Calculated properties

- dissociation of adsorbed Mo(NH₂)Cl₃ into adsorbed Mo(NH₂)Cl₂ and Cl on Mo/N-terminated β-Mo₂N(001): rev-vdW-DF2 Mo-Cl separation at the saddle point for the dissociating bond 2.94 Å, magnitude of the TS imaginary frequency with the slab atoms held fixed 104 1/cm, transition-state net Bader charge of the adsorbate -1.32 e, zero-point energy correction to the forward activation energy -0.02 eV
- the reaction MoCl4* + Si* → MoCl3* + SiCl* on Mo(321): rev-vdW-DF2 (remark: close to its periodic image, so may depend on the cell's size; a reactant or product has no intact minimum) Mo-Cl separation at the saddle point for the dissociating bond 4.26 Å, forming Cl-Si bond distance at the TS 2.33 Å, magnitude of the TS imaginary frequency with the slab atoms held fixed 32 1/cm, transition-state net Bader charge of the adsorbate -1.77 e, zero-point energy correction to the forward activation energy 0.00 eV
- MoCl₂* → MoCl* + Cl* on the Si-terminated (10-11) surface of hexagonal MoSi₂: rev-vdW-DF2 (remark: the barrier may be too low, as DFT didn't follow the whole path; the barrier may be far too high, as the path may not begin at the reactant's lowest pose; the path may not begin at the reactant's pose) Mo-Cl separation at the saddle point for the dissociating bond 2.82 Å, magnitude of the TS imaginary frequency with the slab atoms held fixed 76 1/cm, transition-state net Bader charge of the adsorbate -0.57 e, zero-point energy correction to the forward activation energy -0.01 eV